Computed values

crystal & symmetry & theory & result \\
\hline
rock-salt GaTe & Fm-3m & r2SCAN meta-GGA & density of states within about 0.2 eV of the Fermi level 0.393 states/eV per atom; mean Fermi velocity 11.47 10⁵ m/s \\
Ta4Mn & I4/m & DFT-LDA & density of states within about 0.2 eV of the Fermi level 0.867 states/eV per atom \\